Simulation summary

We ran r²SCAN on CaCo4Sn6 in I-42m and found that its V/N is 19 A^3/atom.